DFT results

formula	space group	theory	remark	energy of CH4's fragments side by side in RPBE [eV]
Pb1 Pd2 Sm1(001) surface	Pmma, No. 51	RPBE	on (001), nearest to Pb	1.61
Ge1 Os4 Si3(100) surface	P2$_{1}$, No. 4	RPBE	on (100), next to Os	0.29